We ran GW (G0W0 from PBE) on HfO4Zr (space group #115) (biaxially strained by -1.2% in the (001) plane) and found that its theoretical smallest direct gap is 6.076 eV.

We ran GW (G0W0 from LDA) on Al3InP4 (space group #38) (ε_biax = +2% in the (100) plane, all other strains zero) and found that its theoretical smallest direct gap is 2.147 eV.

When Al4As4GaP (space group #44) is calculated with DD-RSH-CAM, the theoretical smallest direct gap is 2.251 eV.

When BiO2 (space group #15) (ε_biax = +3% in the (100) plane, all other strains zero) is calculated with HSE, the theoretical smallest direct gap is 2.373 eV and the mean in-plane stress, positive in tension is 5.680 GPa. Measurements on unstrained BiO2 (monoclinic, C2/c) find an optical gap of 2.0 eV (powder, UV-Vis diffuse reflectance).

When SnPt4S3Se7 (space group P3m1) (-1.5% biaxial strain in the (0001) plane) is calculated with HSE06+D3, the theoretical smallest direct gap is 1.325 eV, the energy relative to the unstrained cell is 5.626 meV/atom and the mean in-plane stress, positive in tension is -2.838 GPa.

When InN5Sc4 (space group #87) is calculated with r²SCAN, the theoretical smallest direct gap is 1.840 eV.

We ran HISS on Ga2AsSb (space group P3m1) (on the lattice of Ga2PSb) and found that its theoretical smallest direct gap is 0.515 eV. In experiments on unstrained GaAs0.5Sb0.5 (alloy, F-43m), the band gap is 0.81 eV.

We ran HSE12s on KOTl (space group #12) (+1.6% [100] uniaxial strain) and found that its theoretical smallest direct gap is 2.567 eV.